| Crystal | System | Functional | Remark | H–Se bond length at the defect (64-site supercell, single k-point) [angstrom] | Li–H bond length at the defect (64-site supercell, single k-point) [angstrom] | Total magnetic moment (spin contribution) [Bohr magnetons] |
|---|---|---|---|---|---|---|
| zinc selenide | H_i-Li_Zn complex, C3v-symmetric defect, net charge 0 | r2SCAN | the cell may be too small | 1.472 | 2.299 | 0 |